formula  space group  system  theory  remark  result
gas-phase reaction Zr(OtBu)4 → Zr(OH)(OtBu)3 + Me2C=CH2  -  -  transition-state theory on ωB97M-V//PBE0-D3(BJ)  not checked against measurements  log10 k_uni (s⁻¹) in the high-pressure limit at 200 °C -15.5; log10 k_uni (s⁻¹) in the high-pressure limit at 300 °C -10.6; log10 k_uni (s⁻¹) in the high-pressure limit at 400 °C -7.1
the (50-52) twin boundary in WC-type MoP  -  -  r2SCAN meta-GGA  not checked against measurements; a lower structure may exist; the cut leaves faces that lie above the crystal's plain ones; may depend on the cell's size  work of separation, W_sep 3.38 J/m^2
alpha-Al2O3  -  pair made of an O vacancy and Al-site C, charge 0, spin 1/2, about C1 symmetry, nucleus: O with 1 C at 1.47 Å and 3 Al at 1.94 to 2.13 Å, 1.47 Å from the atom with the most spin  HSE06 hybrid DFT  this charge is never the stable one  ¹⁷O HFC principal value A_ii (lowest in magnitude) -0.64 MHz; ¹⁷O A-tensor eigenvalue of intermediate magnitude -2.08 MHz; ¹⁷O HFC principal value A_ii (greatest in magnitude) -25.7 MHz; core-polarisation term of the isotropic ¹⁷O HFCC 4.29 MHz
amorphous phase of Hf2Si2O5N2  -  reaction Si-N + HF → Si-F + H-N of one molecule with one Si-N bond, at one 1.7 Å bond picked as typical, with the attacked Si bonded to 2 O and 2 N, and the leaving N to 3 Si at angles of 122° and 123° to the bond  PBE0-D3(BJ) on r2SCAN+rVV10 geometries  not checked against measurements; a learned potential made the glass; other bonds change too; the search is unsure in glasses with a metal  initial-state energy (molecule next to the bond) referenced to the free gas and the bare glass -0.76 eV
cubic BAs  F-43m  As on B's site, in its lowest form at each charge  r2SCAN meta-GGA  not checked against measurements  defect relaxation volume in charge state +2 at E_F = E_VBM 17.6 Å^3; V_rel (q = +2, E_F = CBM) 15.4 Å^3; dΔE_f/dε for (001) in-plane biaxial strain (positive in tension), q = +2, ε_F = 0 at the VBM -238 meV/%; slope of defect formation energy vs. tensile strain, uniaxial stress along [110], charge +2, Fermi level at the valence band edge -117 meV/%
aqueous cleavage of the Si-O bond of Si(OSiH3)(OH)2-OSiH3 (a cluster model of SiO2) by water (helped by NH4⁺)  -  3 further explicit waters, etchant at 1 mol/L, associative path  r2SCAN-D4/SMD//B3LYP-D4  this method missed its lab check  G(product complex) − G(separated reactants) at 25 °C 28.7 kJ mol⁻¹
interstitial C at the coincidence interface of tetragonal MoSi2(110) with two sheets of graphene  -  most stable site, one solute atom per 0.71 nm², matched at 4:13 surface cells, rotated by 13.9°, graphene strained by 2.1% and 1.8%  r2SCAN+rVV10  an idealized interface, with no sites tried inside the graphene  r_min(C–Si) measured from the solute 1.77 Å; r_min(C–Mo) measured from the solute 2.33 Å; QTAIM charge of the C solute -2.26 e; Hirshfeld magnetic moment of the C solute 0.00 μ_B; Voronoi polyhedral volume of the C solute atom 12.7 Å^3
TiO2 (rutile)  -  (001) film strained 50% of the way to the lattice of IrO2, space group P42/mnm, the ideal rutile cell's axes a ≤ b  DFT (PBEsol)  the same calculation in PBEsol on the r2SCAN+rVV10 structure missed its lab check  optical relative permittivity parallel to a 7.49; high-frequency dielectric constant along b 7.49; high-frequency relative permittivity parallel to the c axis 8.76
beta-Ga2O3  C2/m, no. 12  pair made of Ga-site Ti and O-site N, in its lowest form at each charge  HSE06 hybrid DFT  the pair may not be bound; not checked against measurements  lowest principal elastic dipole moment at charge +2 and E_F = E_v (positive sign: defect expands the lattice) -4.6 eV; intermediate principal value of the force dipole tensor (elastic dipole, positive for dilation of the crystal) in the +2 charge state, E_F at the valence band top 7.5 eV; largest principal value of the elastic dipole tensor in charge state +2 with the Fermi level at the VBM (positive for lattice expansion) 10.7 eV
Pt5 cluster on freestanding monolayer MoS2 with one in 16 top S atoms missing  -  unreacted with the surface  rev-vdW-DF2  the same calculation in r2SCAN+rVV10 missed its lab check; the flat form isn't level  energy of the heaped or upright form less the flat-lying form -1.42 eV
aqueous-phase [In(SO4)2(H2O)4]−  -  octahedral, singlet, ligand bound by 2 sulfuryl O; ligand, in any protonation state: sulfate  B3LYP-D4/C-PCM with no outer waters  -  bond length from In to the ligand's sulfuryl O 2.143 Å; min. In–water bond length 2.219 Å; longest In–O(aqua) distance 2.224 Å
perovskite BaTiO3 with 1 Sc for Ti and 1 Ta for Ti in 8 formula units  -  lowest arrangement found, stress-free, space group Cm, pseudocubic axes a ≤ b ≤ c  PBEsol on r2SCAN+rVV10 geometries  not checked against measurements  mean Born effective charge Z*_aa of Ta 7.88 e; average Born effective charge of Ta along the b axis 7.88 e; average c-axis Born charge of tantalum 6.92 e; mean Born effective charge Z*_aa of Sc 5.22 e; average Born effective charge of Sc along the b axis 5.22 e; average c-axis Born charge of scandium 4.86 e
CdCu2Zr  Fm-3m, no. 225  r2SCAN structure  r2SCAN+SOC  -  Fermi velocity averaged over the Fermi surface 6.03 ×10⁵ m/s
gas-phase reaction AlCp3 → AlCp2 + Cp  -  -  a collision-limit estimate on r2SCAN-D4//PBE0-D3(BJ)  not checked against measurements  upper limit of log10 k∞ (k∞ in s⁻¹) at 200 °C -8.3; upper limit of log10 k∞ (k∞ in s⁻¹) at 300 °C -3.4; upper limit of log10 k∞ (k∞ in s⁻¹) at 400 °C 0.0
ZnGaInO4  P2/m, no. 10  Zn-on-Ga antisite, with its cations ordered, in its lowest form at each charge  HSEsol  not checked against measurements  E(0/-) - E_VBM 0.56 eV; rate of change with pressure of E_T − E_V for the (0/-1) level -7 meV/GPa; linear pressure coefficient of E_CBM − ε(0/-1) 30 meV/GPa
amorphous SiO2 with 4.1 OH per nm²  -  reaction [C2F3O2]* + Hf(NMe2)4 → NMe2* + [C2F3O2]Hf(NMe2)3 (Hf(NMe2)4 = tetrakis(dimethylamido)hafnium) at a full inhibitor layer of CF3COOH (bound by CF3COOH + OH* → C2O2F3* + H2O; 3.4 per nm²), 1.45 nm² cell  r2SCAN+rVV10  not checked against measurements; one patch of a glass that a learned potential made; the separated products may be too high; the slab has a lower form  reaction energy from the separated reactants to the separated products -1.09 eV